Simulation summary

Crystal; Space group; System; Functional; Remark; Result
free-standing rock-salt (Fm-3m) GaN(100) slab with 8 cation layers; -; 2×2 slab model with a 36 Å² cross section, 2 HF added to each of its two faces; r2SCAN on r2SCAN+rVV10 geometries; "not checked against measurements; the film left that phase as it relaxed, and what it became depends on the search; sensitive to the arrangement of H"; magnitude of the vacuum-level offset between the two faces 0.01 eV
reaction TiF₄* + SiI₃* → TiF₃* + SiFI₃* on Si-terminated C49-TiSi₂(021) (axes a < c < b); -; -; r2SCAN+rVV10//rev-vdW-DF2; "the same calculation in rev-vdW-DF2 missed its lab check; the surface itself rearranges; an adsorbate has partly split; further bonds break past the saddle"; E_TS − E_IS, with the reactants adsorbed separately as the initial state 0.50 eV
a bilayer of GaSe-type GaInS2 (S-Ga-In-S from the bottom) on GaSe in AbbA AccA stacking; -; sites lettered from the bottom, anions in capitals, strained to a common lattice; rev-vdW-DF2; "not checked against measurements; sensitive to the choice of valence shells"; "total energy relative to AbbA BaaB stacking 67.80 meV per unit cell; vertical distance between the nearest atomic planes of adjacent layers 3.800 Å"
amorphous In-Ga-Zn-O (In:Ga:Zn = 3:1:1); -; "Zn atom (bonded to 4 O; 2.29 Å from the defect) at interstitial H (charge +1; as a hydroxyl; nearest metals Zn at 2.3 Å, In at 2.6 Å, In at 2.6 Å, In at 2.6 Å and In at 3.0 Å)"; DFT (r2SCAN); "not checked against measurements; a learned potential made the glass; the structure isn't a minimum in HSE06; includes a lasting rearrangement of the glass; without the cell's charged background, about 0.2 eV higher per unit of positive charge; with the core hole its sign may differ"; "ΔE_B(Zn 1s, initial state) with respect to the pristine-film Zn average 0.12 eV; defect-induced initial-state shift in the Zn 1s binding energy of the same atom -0.01 eV"
wurtzite AlN(0001) capacitor with short-circuited Pt(111) electrodes; -; 8 cation planes thick, fcc Pt strained to fit the film, abrupt single-domain model, with 1 N removed and 1 O added for each outermost cation at its top interface, polarized away from the top interface, planes counted from the interface that the polarization points away from; r2SCAN+rVV10; "not checked against measurements; an electrode reconstructed"; "Fermi-level density of states of cation layer 7 0.0042 per eV per cation; Fermi-level density of states of cation layer 8 0.0089 per eV per cation"
rhombohedral lanthanum aluminum oxide; #167; point defect Rh_Al; DFT (r2SCAN); the spin is unsure; "unpaired electron count at charge +2 2; unpaired electron count at charge +1 1; unpaired electron count at charge 0 0.0; unpaired electron count at charge -1 1"
diffusion of the Si self-interstitial along the coincidence interface of B20 CoSi(001) with Ti(0001); -; 6:15 surface unit cells, twist angle 0°, in-plane strain in Ti of 3.4% and -0.5%; RPBE; "the same calculation in r2SCAN missed its lab check; an idealized interface; metastable, as the host can rebuild around the defect; not relaxed in its magnetic state; the interface was relaxed in a higher electronic state"; migration energy barrier in the [010] direction 2.69 eV
reaction CN* → C* + N* on Ru/Si-terminated CsCl-type RuSi(110) precovered with 14.4 Si per nm²; -; simulation cell of 0.97 nm² in the surface plane; rev-vdW-DF2; "not checked against measurements; the surface itself rearranges; an adsorbed state may be short-lived"; reaction energy relative to isolated adsorbed species, without coadsorbate interactions -1.33 eV
an O vacancy with added H and F near the interface of amorphous SiO2 on amorphous InGaZnO4; -; 6.4 Å into the amorphous InGaZnO4 from interface 1; DFT (r2SCAN); "one site in one model; shallow levels aren't counted"; only stable charge state within the gap of amorphous InGaZnO₄ 2 e
single Au adatom at a close-packed step of Ag(100); -; -; RPBE; the same calculation in r2SCAN+rVV10 missed its lab check on metal adatoms; adsorption energy of the adatom attached to the step from the lower terrace, free-atom reference (negative = bound) -2.482 eV
amorphous In-Ga-Zn oxide (In:Ga:Zn = 5:1:6); -; "O atom (bonded to 4 In; 3.70 Å from the defect) at interstitial H (charge -1; as a hydroxyl; nearest metals In at 2.7 Å, Zn at 2.7 Å, Ga at 2.8 Å, Zn at 2.8 Å and Zn at 3.3 Å)"; LAK on r2SCAN geometries; "such values missed their lab check; a learned potential made the glass; it may ionize in a larger cell; metals trap two of the electrons, and in HSE06 such forms are almost never as stable as charge +1"; C_Q(¹⁷O) -2.35 MHz
4H-SiC; P63mc; C on Si's site next to Mg on Si's site, in its lowest form at each charge; DFT (r2SCAN); "the spin is unsure; its two charges lie on unlike sites or axes; not checked against measurements"; "(0/-) CTL above the VBM 0.66 eV; pressure coefficient of ε(0/-1) − E_V -31 meV/GPa; d[E_C − ε(0/-1)]/dP 33 meV/GPa"